Within transition-state theory on r²SCAN+rVV10, the reaction SiH3(NSi2H6) → SiH2(NSi2H6)* + H* at a full inhibitor layer of butanethiol (bound by BuSH → C4H9S* + ½ H2; 6.1 per nm²) on bare (111) face of copper (surface cell area 1.48 nm², p = 10 Pa) (remark: not checked against measurements; a surface atom is drawn up, over an unknown barrier; from a constrained structure, not a true saddle; with estimated vibrations) is found to have an activation energy for reaction out of the adsorbed state from the Arrhenius equation at 250 °C of 3.04 eV, a log10 of the prefactor of the reaction from the adsorbed state in s⁻¹ at 250 °C of 10.0, a lg(k/s⁻¹) for the reaction starting from the adsorbed state, 250 °C of -19.4 and a log10 of the reactive sticking coefficient at 250 °C of -33.8.
The reaction [C2H5O]* + Hf(NEtMe)4 → NEtMe* + [C2H5O]Hf(NEtMe)3 (Hf(NEtMe)4 = tetrakis(ethylmethylamido)hafnium) at a full inhibitor layer of ethanol (bound by EtOH + OH* → C2H5O* + H2O; 5.9 per nm²), less one molecule per cell, on amorphous HfO₂ with 6.7×10¹⁴ OH/cm² (surface cell area 1.19 nm², p = 10 Pa) was studied in transition-state theory on optB88-vdW//r²SCAN+rVV10 (remark: not checked against measurements; crowded by its periodic images; from a constrained structure, not a true saddle; one patch of a glass that a learned potential made; with estimated vibrations), where its activation energy for reaction out of the adsorbed state from the Arrhenius equation at 250 °C equals 2.14 eV and its lg(k/s⁻¹) for the reaction starting from the adsorbed state, 250 °C equals -8.7.
Within transition-state theory on optB88-vdW//r²SCAN+rVV10, the reaction Hf(MeCp)2Me(OMe) → Hf(MeCp)2(OMe)* + Me* (Hf(MeCp)2Me(OMe) = methoxo(methyl)bis(methylcyclopentadienyl)hafnium) at a full inhibitor layer of aniline (bound by aniline → C6H6N* + ½ H2; 2.7 per nm²), less one molecule per cell, on bare W(110) (1.48 nm² cell, gas at 10 Pa) (remark: not checked against measurements; a lower path may exist; an unconfirmed saddle; with estimated vibrations) is found to have an activation energy for reaction out of the adsorbed state from the Arrhenius equation at 250 °C of 0.93 eV, a lg(k/s⁻¹) for the reaction starting from the adsorbed state, 250 °C of 0.8 and a log10(r_fwd / s⁻¹) per site at 250 °C, reverse reaction neglected of -2.7.
Within transition-state theory on optB88-vdW//r²SCAN+rVV10, the reaction HfCp2Me2 → C12H15Hf* + H* (by C-H scission; HfCp2Me2 = bis(cyclopentadienyl)dimethylhafnium) at a full inhibitor layer of butanethiol (bound by BuSH → C4H9S* + ½ H2; 5.7 per nm²) on bare (0001) face of ruthenium (surface cell area 1.57 nm², p = 10 Pa) (remark: not checked against measurements; from a constrained structure, not a true saddle; the inhibitors move aside, over an unknown barrier; with estimated vibrations) is found to have an activation energy for reaction out of the adsorbed state from the Arrhenius equation at 250 °C of 5.41 eV, a lg(k/s⁻¹) for the reaction starting from the adsorbed state, 250 °C of -41.5 and a log10 of the reactive sticking coefficient at 250 °C of -53.4.
The reaction Co(CO)3(NO) → Co(CO)2(NO)* + CO on amorphous SiO2 with 4.1 OH per nm² (1.45 nm² cell, gas at 10 Pa) was studied in transition-state theory on optB88-vdW//r²SCAN+rVV10 (remark: r2SCAN+rVV10 missed its lab check on sticking probabilities; one patch of a glass that a learned potential made; the slab has a lower form), where its activation energy for reaction out of the adsorbed state from the Arrhenius equation at 250 °C equals 1.41 eV, its lg(k/s⁻¹) for the reaction starting from the adsorbed state, 250 °C equals 0.8, its log10(k_−1/s⁻¹) for the reverse step at 250 °C equals 11.1 and its log10 of the reactive sticking coefficient at 250 °C equals -9.5.
The reaction Ru(CO)3(C4H5)* + H2 → Ru(CO)2(C4H5)(H2)* + CO on wurtzite CoO(0001) with 5.7 bridging OH per nm² (a model of cobalt's native oxide), carrying the product of Ru(tmm)(CO)3 → C7H5O3Ru* + H* (by C-H scission, and then H2O leaves to the gas, taking the surface's OH with it) (surface cell area 1.40 nm², p = 10 Pa) was studied in transition-state theory on HSE06-D3(BJ)//r²SCAN+rVV10 (remark: not checked against measurements; a lower path may exist; the precursor's own reaction is doubtful), where its activation energy for reaction out of the adsorbed state from the Arrhenius equation at 250 °C equals 2.63 eV, its lg(k/s⁻¹) for the reaction starting from the adsorbed state, 250 °C equals -14.2, its log10(k_−1/s⁻¹) for the reverse step at 250 °C equals 8.9 and its log10 of the reactive sticking coefficient at 250 °C equals -26.6.
The reaction Si-H* + HfCl4 → Si-Cl* + HfHCl3 on Si(110):H with one Si–H bond per top-layer atom (surface cell area 1.25 nm², p = 10 Pa) was studied in transition-state theory on r²SCAN+rVV10 (remark: this method missed its lab check on sticking probabilities), where its activation energy for reaction out of the adsorbed state from the Arrhenius equation at 250 °C equals 1.37 eV, its log10 of the prefactor of the reaction from the adsorbed state in s⁻¹ at 250 °C equals 11.9, its lg(k/s⁻¹) for the reaction starting from the adsorbed state, 250 °C equals -1.3, its log10(k_−1/s⁻¹) for the reverse step at 250 °C equals 9.4 and its log10 of the reactive sticking coefficient at 250 °C equals -14.9.
Within transition-state theory on optB88-vdW//r²SCAN+rVV10, the reaction Hf(NMe2)4 → Hf(NMe2)3* + NMe2* (Hf(NMe2)4 = tetrakis(dimethylamido)hafnium) at a full inhibitor layer of aniline (bound by aniline → C6H6N* + H*; 3.6 per nm²) on bare CoSi2(111), ending in a Si-Co-Si trilayer (1.10 nm² cell, gas at 10 Pa) (remark: not checked against measurements; a surface atom is drawn up, over an unknown barrier; from a constrained structure, not a true saddle; with estimated vibrations) is found to have an activation energy for reaction out of the adsorbed state from the Arrhenius equation at 250 °C of 3.77 eV, a lg(k/s⁻¹) for the reaction starting from the adsorbed state, 250 °C of -28.9 and a log10 of the reactive sticking coefficient at 250 °C of -39.4.